Au$_2$Ir$_2$Mg$_8$Rh$_3$Ru (Pm, no. 6) | optB88-vdW (remark: doubtful: it includes the strain energy of another functional's geometry) | formation energy from the elements -0.5 eV/atom
ordered Hf$_{0.25}$Zr$_{0.5}$Ti$_{0.25}$Si$_2$ (Amm2, no. 38), neutral zirconium vacancy defect, 36 atoms per supercell | r²SCAN+SOC | D(E) averaged from about 0.4 eV below to about 0.4 eV above E$_F$ 0.228 states/eV per atom
Ag$_2$HgS$_4$Sn (Pmn2$_1$, no. 31) | DFT (r2SCAN) | a-axis lattice constant 8.067 angstrom | cell parameter along the b axis 7.221 angstrom | lattice parameter c 6.795 angstrom
Ge$_2$LaPd (0 0 1) surface (Cmcm, no. 63), 4.4 Å thick film | hybrid DFT (HSE06) | computed energy gap 0.0 eV
CuPt$_2$Zn (11$\bar{2}$0) surface (R$\bar{3}$m, no. 166), 5.5 Å thick film | hybrid DFT (HSE06) | workfunction 4.6 eV
CaMgC3 (Pmn21) | DFT (LDA) | effective mass of electrons 0.56 m₀
Cu$_2$Y$_3$Zn$_4$ (0 0 1) surface (C2/m, no. 12), 7.6 Å thick film | DFT (r2SCAN) | workfunction 3.7 eV
Ga2AlAs3 (P31m), (10-10) surface, 12.0 Å film | DFT (LDA) | ionisation energy 5.3 eV
ordered Hf$_{0.5}$Zr$_{0.5}$S$_2$ (C2/c, no. 15), nanosheet, 2L | r²SCAN+D3(BJ)+SOC | electron affinity χ 5.2 eV
AuRhZr (1 0 0) surface (I4mm, no. 107), 8.5 Å thick film | WC | workfunction 3.6 eV
La$_8$PdSn$_2$ (C2/m, no. 12) | DFT-PBEsol | mean atomic volume 30 Å³ per atom
AgAl$_4$Ti$_3$ (P2/m, no. 10) | hybrid DFT (HSE06) | D(E) averaged from about 0.4 eV below to about 0.4 eV above E$_F$ 0.510 states/eV per atom | Hill shear modulus 45.91 GPa | VRH-averaged elastic modulus E 121.6 GPa | isotropic Poisson ratio (VRH) 0.324